DFT results

formula	symmetry	case	method	remark	b(⁹¹Zr) (axial hf coupling, A∥ = a + 2b) [MHz]
zircon-type ZrSiO4	-	Va(Zr), charge -1, spin 1/2, about C1 symmetry, nucleus: Zr with 8 O at 2.11 to 2.29 Å, 4.22 Å from the atom with the most spin	PBEsol on HSE06 geometries	this charge is never the stable one; the state is in doubt; the isotropic part lacks core polarization	-0.19
monoclinic zirconia	P21/c	Nb(Zr)-Hf(Zr) pair, charge -1, spin 1, about C1 symmetry, nucleus: Zr with 7 O at 2.07 to 2.26 Å, 3.43 Å from the atom with the most spin	r²SCAN on HSE06 geometries	hardly checked against measurements for such a metal; the isotropic part lacks core polarization; in a test radical the isotropic part was over 25% off the all-electron value	0.21
HZO	Pc	Ga(Hf)-Ga(Hf) pair, polar orthorhombic phase, Hf and Zr in alternate (001) planes, charge -1, spin 1/2, about C1 symmetry, nucleus: Zr with 7 O at 2.03 to 2.29 Å, 2.19 Å from the atom with the most spin	r²SCAN on HSE06 geometries	this charge is never the stable one; the isotropic part lacks core polarization; in a test radical the isotropic part was over 25% off the all-electron value	-0.47
aluminum nitride	-	Zr(Al)-Hf(Al) pair, charge 0, spin 1, about Cs symmetry, nucleus: Zr with 5 N at 2.09 to 2.79 Å, part of the defect and with the most spin	DFT-HSE06	hardly checked against measurements for such a metal; the ground state is unsure; the orbital term is left out, and may be large; the isotropic part lacks core polarization	-7.91
α-Al2O3	R-3c	Ge on Al's site next to Zr on Al's site, charge -1, spin 1/2, about C3 symmetry, nucleus: Zr with 6 O at 2.01 to 2.18 Å, part of the defect, 2.68 Å from the atom with the most spin	PBEsol on HSE06 geometries	the isotropic part lacks core polarization	-9.05
HfO2	Pca21	F on O's site next to Zr on Hf's site, charge 0, spin 1/2, on the O site with 3 Hf at a mean 2.10 Å, about C1 symmetry, nucleus: Zr with 6 O at 2.10 to 2.38 Å and 1 F at 2.21 Å, part of the defect and with the most spin	r²SCAN on HSE06 geometries	hardly checked against measurements for such a metal; the electron may be partly the host's own; the orbital term is left out, and may be large; the isotropic part lacks core polarization; in a test radical the isotropic part was over 25% off the all-electron value	-12.2
α-quartz SiO2	P3221	Ga on Si's site next to Zr on Si's site, charge 0, spin 1/2, about C1 symmetry, nucleus: Zr with 4 O at 1.90 to 2.05 Å, part of the defect, 2.05 Å from the atom with the most spin	DD-PBE0 on HSE06 geometries	HSE06, which gave the structure, may spread the hole too far; the isotropic part lacks core polarization	-5.50
beta-gallium oxide	C2/m	Zr(Ga)-Fe(Ga) pair, charge +1, spin 5/2, on the Ga site with 6 O at a mean 2.00 Å and the Ga site with 6 O at a mean 2.00 Å, about C1 symmetry, nucleus: Zr with 6 O at 2.01 to 2.17 Å, part of the defect, 3.13 Å from the atom with the most spin	r²SCAN on HSE06 geometries	hardly checked against measurements for such a metal; the isotropic part lacks core polarization; in a test radical the isotropic part was over 25% off the all-electron value	-0.23